At the r2SCAN ΔSCF on r2SCAN+rVV10 geometries level, a surface O atom (bonded to H and Hf, and to Si of the adsorbate; donating an H bond to O; 0.2 Å above the adsorbate-free surface's top heavy atom) beside intact adsorbed SiI4 on hydroxyl-covered monoclinic HfO2(-111) with OH densities of 2.3 nm⁻² (terminal) and 2.3 nm⁻² (bridging) (adsorbed at an areal density of 0.76/nm²) (remark: its lab check passed, but had no case like this; partly dissociated, with a bond stretched by over 18%; at best metastable, as a reacted form is lower) shows a core-level O 1s binding energy (from the vacuum level of the adsorbate-free surface, calibrated to one measured line) of 537.75 eV, a core-level O 1s binding-energy shift (relative to the substrate's own line) of 2.55 eV, an initial-state part of the O 1s shift (relative to the substrate's own line) of 1.80 eV and a final-state (screening) part of the O 1s shift (relative to the substrate's own line) of 0.75 eV.
At the HSE06 ΔSCF on r2SCAN+rVV10 geometries level, a surface O atom (bonded to 2 Ti, and to Zn of the adsorbate; level with the adsorbate-free surface's top heavy atom; one of 2 alike) beside the adsorbed product of the step ZnEt2 → ZnEt* + Et* on bare r-TiO2(110) (rutile phase) (adsorbed at an areal density of 0.87/nm²) (remark: its lab check passed, but had no case like this; the product may have lower forms) shows a core-level O 1s binding energy (from the vacuum level of the adsorbate-free surface, calibrated to one measured line) of 535.63 eV and a core-level O 1s binding-energy shift (relative to the substrate's own line) of -0.51 eV.
At the HSE06 ΔSCF on r2SCAN+rVV10 geometries level, an O atom (bonded to H and P; donating an H bond to F) of intact adsorbed BuPO3H2 on am-SiO2 with a surface F concentration of 4.1 at./nm² (adsorbed at an areal density of 0.69/nm²) (remark: its lab check passed, but had no case like this; one small patch, and a learned potential made the glass; the surface is metastable, as it has a lower form) shows a core-level O 1s binding energy (from the vacuum level of the adsorbate-free surface, calibrated to one measured line) of 540.45 eV and a core-level O 1s binding-energy shift (relative to the substrate's own line) of 1.65 eV.
According to HSE06 ΔSCF on r2SCAN+rVV10 geometries, a surface O atom (bonded to 2 Ta, and to Al of the adsorbate; 1.7 Å below the adsorbate-free surface's top heavy atom) beside the adsorbed product of the step O-H* + AlMe2(OiPr) → O-AlMe(OiPr)* + CH4 on amorphous Ta2O5 with 4.7 OH per nm² (coverage 0.79 per nm²) (remark: its lab check passed, but had no case like this; one small patch, and a learned potential made the glass; the surface is metastable, as it has a lower form; the product may have lower forms) has a core-level O 1s binding energy (from the vacuum level of the adsorbate-free surface, calibrated to one measured line) of 535.44 eV and a core-level O 1s binding-energy shift (relative to the substrate's own line) of 0.13 eV.
At the HSE06 ΔSCF on r2SCAN+rVV10 geometries level, an O atom (in C5H2F5O2; bonded to H and C, and to Al of the surface; donating an H bond to O) of reacted hexafluoroacetylacetone (enol) (split into C5H2F5O2 (on Al and N) and F (on Al)) on bare, unpassivated (10-10) AlN (adsorbed at an areal density of 1.08/nm²) (remark: its lab check passed, but had no case like this; other products may be lower) shows a core-level O 1s binding energy (from the vacuum level of the adsorbate-free surface, calibrated to one measured line) of 539.39 eV.
According to PBEsol ΔSCF on r2SCAN geometries, an added O atom (bonded to 3 W at 2.07 to 2.19 Å and 2 Hf at 2.28 to 2.78 Å; 1.3 Å outside the electrode's outer plane) at interstitial O (1.3 Å outside the electrode's outer plane) in a stack of monoclinic HfO2(010) between W(110) electrodes with 5.6 more O per nm² (remark: atoms' shifts narrowly missed their lab check; one small model of the interface; the oxide's binding energies are probably too high) has a core-level O 1s binding energy (from the Fermi level, calibrated to one measured line) of 531.37 eV.
At the RPBE ΔSCF on r2SCAN+rVV10 geometries level, an O atom (in C5H7O2; bonded to C, and to 2 Rh of the surface) of the adsorbed product of the step Cu(acac)2 → Cu(acac)* + acac* on adsorbate-free Rh(111) (adsorbed at an areal density of 1.01/nm²) (remark: its lab check passed, but had no case like this; the product may have lower forms) shows a core-level O 1s binding energy (from the Fermi level, calibrated to one measured line) of 530.48 eV.
According to HSE06 ΔSCF on r2SCAN+rVV10 geometries, a surface O atom (bonded to 2 Zr; accepting an H bond from N; 0.8 Å below the adsorbate-free surface's top heavy atom) beside reacted Hf(NMe2)4 (turned into C8H26HfN4 (with H2 from the slab, on O)) on hydroxylated monoclinic ZrO2(001) surface (7.5 bridging OH/nm²) (adsorbed at an areal density of 0.93/nm²) (remark: its lab check passed, but had no case like this; other products may be lower) has a core-level O 1s binding energy (from the vacuum level of the adsorbate-free surface, calibrated to one measured line) of 534.18 eV and a core-level O 1s binding-energy shift (relative to the substrate's own line) of -0.86 eV.